Calculated properties

[GGA-PBEsol] Ni2Ir5Fe2 (100) in No. 12, 10.5 Å thick film (remark: not the ground state): DOS near EF (about ±0.2 eV) = 1.506 states/eV per atom, spin polarization near EF = -0.34 %, max. atomic spin moment ms = 2.820 μB
[HISS] MnY2S4 in No. 36, O-for-S substitution (OS) (site 4 of 4), on 1 of 16 sublattice sites (remark: not the ground state): calculated largest energy gap near the Fermi level = 2.156 eV, calculated ε(lowest unoccupied) − ε(highest occupied) = 2.156 eV, total magnetization of the cell = 20 μB, max. atomic spin moment ms = 4.591 μB
[HISS] CrNi3Mo4B4 in Aem2: DOS near EF (about ±0.4 eV) = 0.397 states/eV per atom
[DFT-LDA] CoInSb in No. 216, neutral In self-interstitial (In_i), 24-atom host supercell, chemical potentials taken from the elemental phases (remark: doubtful: it includes the strain energy of another functional's geometry): formation energy = 2.02 eV
[GGA-PBEsol] Pt2MnSc (100) in No. 139, 8.2 Å thick film: DOS near EF (about ±0.2 eV) = 0.703 states/eV per atom, spin polarization near EF = -16.43 %, max. atomic spin moment ms = 4.166 μB
[PET-OMat-S (machine-learned potential)] PdCeSb in No. 194: heat of formation = -0.99 eV per atom
[BEEF-vdW] Ni4Co5Ru in No. 6, Mn-for-Co substitution (MnCo) (site 3 of 5), 20% Mn-doped: DOS near EF (about ±0.4 eV) = 1.208 states/eV per atom, spin polarization near EF = -16.04 %, total magnetization of the cell = 12.6 μB, max. atomic spin moment ms = 3.046 μB
[r2SCAN meta-GGA] ZnRhRuTi, (110)-oriented slab, thickness ≈ 9 Å, Ag substituted for the outermost Rh: DOS near EF (about ±0.2 eV) = 0.580 states/eV per atom
[GGA-PBEsol] Sc4S3 in Cmmm: DOS near EF (about ±0.4 eV) = 0.514 states/eV per atom
[r2SCAN meta-GGA] RuSc2LiO6 in No. 14, Zr-for-Sc substitution (ZrSc), on 1 of 8 sublattice sites (remark: not the ground state): a-axis lattice constant = 5.022 Å, lattice parameter b = 5.327 Å, lattice constant c = 9.051 Å, average of the 6 shortest interatomic distances from the doping site = 2.140 Å, ΔV/V (per-atom volumes) = 0.275 %
[HSEsol] ordered PbS0.4Se0.2Te0.4 (010) in No. 44, 6.2 Å thick film: calculated Eg (direct) = 1.750 eV
[GGA-PBEsol] ReMn3Sr4Si4 in No. 121 (remark: doubtful: the cell and its end members may not have kept one structure): energy relative to the composition-weighted average of SrMnSi and SrReSi in their P4/nmm forms = -7.263 meV per atom
[GGA-PBEsol] V2Se3 (001) in No. 2, 7.8 Å thick film (remark: not the ground state): DOS near EF (about ±0.2 eV) = 0.579 states/eV per atom, spin polarization near EF = 41.97 %, max. atomic spin moment ms = 1.649 μB
[GGA-PBEsol] Au4ScMg2Sr in No. 166, neutral Mg vacancy (VMg), 32-site supercell: DOS near EF (about ±0.4 eV) = 0.549 states/eV per atom
[PBEsol+SOC] rock salt cadmium monoxide (001), 7.1 Å thick film: DOS near EF (about ±0.2 eV) = 0.165 states/eV per atom
[r2SCAN meta-GGA] CuZr4Sc (110) in No. 123, 6.7 Å thick film: DOS near EF (about ±0.2 eV) = 1.531 states/eV per atom
[r²SCAN+rVV10] MgCd3Te4 in Pm: calculated largest energy gap near the Fermi level = 1.538 eV, calculated ε(lowest unoccupied) − ε(highest occupied) = 1.538 eV
[r2SCAN meta-GGA] Pd2Sc3 in No. 123: a-axis lattice constant = 3.291 Å, lattice constant c = 17.88 Å, mass per unit volume = 5.962 g/cm3, mean distance to the closest neighbouring atom = 2.892 Å, shortest interatomic contact = 2.846 Å
[r2SCAN meta-GGA] Cu2ScSi2 in No. 139, neutral Sc vacancy (VSc), 25-site supercell: average outward movement of the atoms coordinating the defect site = 0.000 Å, largest atomic shift in the host crystal = 0.058 Å
[GGA-PBEsol] Fe7Ti in No. 229, neutral Fe vacancy (VFe) (next to 8 Fe), 32-site supercell (remark: doubtful): DOS near EF (about ±0.4 eV) = 0.908 states/eV per atom, spin polarization near EF = 9.74 %, total magnetization of the cell = 50.98 μB, max. atomic spin moment ms = 2.195 μB
[r²SCAN+D3(BJ)] Ga2InPtLa (100) in No. 129, 8.8 Å thick film: WF = 4.04 eV
[r2SCAN meta-GGA] Al6Cu3Rh (11-20) in No. 156, 6.2 Å thick film: surface energy per unit area = 1.43 J/m²
[GGA-PBEsol] Ru6NbTa2Ti3 in No. 139, neutral Ru vacancy (VRu) (next to 2 Nb, 2 Ta and 4 Ti), 24-site supercell: DOS near EF (about ±0.4 eV) = 0.753 states/eV per atom
[MS1] Hf3Ta2C5 in C2/m, neutral Hf-on-Ta antisite, 30-atom cell, from the pure elements (remark: doubtful: it includes the strain energy of another functional's geometry): formation energy = -0.86 eV
[r2SCAN meta-GGA] VTi4C2N3 in No. 160, O-for-N substitution (O_N) (site 3 of 3), on 1 of 12 sublattice sites: a-axis lattice constant = 2.999 Å, lattice constant c = 36.78 Å, average of the 6 shortest interatomic distances from the doping site = 2.217 Å, ΔV/V (per-atom volumes) = 0.345 %
[HSE06 hybrid DFT] ZnMo2O4 in No. 2, neutral Mo vacancy (VMo) (site 2 of 2), 42-site supercell: DOS near EF (about ±0.4 eV) = 0.125 states/eV per atom
[HSE06 hybrid DFT] trivanadium tetrasulfide (V3S4) in No. 176, Sn-for-vanadium substitution (Sn_V), on 1 of 12 sublattice sites: energy of substitution = 4.11 eV
[r2SCAN meta-GGA] V3Ti5O16 in No. 1: max. atomic spin moment ms = 0.822 μB, energy relative to the composition-weighted average of TiO2 and VO2 in their Pbca forms = 12.57 meV per atom
[MS1] HfZrS2Se2 in P21/m (remark: doubtful: it includes the strain energy of another functional's geometry): heat of formation = -1.51 eV per atom
[BEEF-vdW] rhombohedral BaTiO3 in R3m, Ca substituting for Ba, 1 in 9 (remark: doubtful: it includes the strain energy of another functional's geometry): energy of substitution = 0.35 eV
[r2SCAN meta-GGA] CaMgSc4O8 in R3m, neutral Sc vacancy (6-fold site), 28-atom cell: average outward movement of the atoms coordinating the defect site = 0.247 Å, largest atomic shift in the host crystal = 0.408 Å
[r2SCAN meta-GGA] HfTiCo2Cu2Al2 in P-4m2: DOS near EF (about ±0.4 eV) = 0.681 states/eV per atom